compound & space group & system & theory & remark & average electron effective mass [mₑ] \\
\hline
C2N4O4S3 & C2/c & pressurized to 4.5 GPa & optB88-vdW & - & 2.56 \\
CdClI & P21/m & +3.6% uniaxial strain along [001], other dimensions held & GLLB-SC & - & 0.39 \\
tetragonal SnSrO3 & - & -3.6% uniaxial strain parallel to [110] & rMS-RPBEl & - & 0.30 \\
CsBrF2 & R-3m & lattice fixed to that of CsClF2 & HLE17 & - & 2.19 \\
perovskite CrYO3 & - & uniaxially strained by +1.6% along [100], zero transverse strain & r2SCAN & not the ground state; doubtful: the result may have an error that comes from the set-up or the analysis & 1.59 \\
ordered Ba0.5Sr0.5Sc2O4 & P1 & - & r2SCAN & - & 0.55 \\
rosiaite (PbSb2O6) & - & pressurized to 7.5 GPa & WC & - & 0.45 \\
Rb2KI3Br6 & C2/m & - & r2SCAN & - & 0.90 \\
CsHg2TlTe4 & I222 & - & PBEsol+D3(BJ) & doubtful: it relaxed to a cell whose proportions differ from the given one's by over 8% & 0.25 \\
NiMg2O3 & P-3m1 & - & PBEsol & - & 1.39 \\
C2I4O2Pt2 & C2/c & under biaxial strain of -1.6% in the (010) plane & HSE06+D3(BJ) & doubtful & 1.91 \\
SrGe2I6 & C2/m & under biaxial strain of -2% in the (001) plane & r2SCAN & - & 0.46 \\
ordered In0.6Al0.4P & R3m & - & optPBE-vdW & - & 0.11 \\
ordered Ba0.5Sr0.5ZrO3 & Imm2 & -2% uniaxial strain parallel to [100] & PBEsol & - & 0.67 \\
Si6H14O5 & C2 & pressurized to 3 GPa & optB88-vdW & - & 1.02 \\
TaAg3SSe3 & R3m & under biaxial strain of -2% in the (11-20) plane & PBEsol & - & 0.47 \\